Simulation summary

formula & space group & theory & remark & energy of mixing from Sc4CS3 and Sc4CSe3 in the I4/mmm structure [meV/atom] \\
\hline
Sc4CSeS2 & I4/mmm & BLYP & doubtful: it includes the strain energy of another functional's geometry & 5.512 \\